First-principles data

| formula | space group | case | theory | density of states within about 0.4 eV of the Fermi level [states/eV per atom] |
|---|---|---|---|---|
| hcp Hf | P63/mmc, hexagonal | B_{i} (q = 0) defect, 36 atoms/cell | GGA-PBE | 0.873 |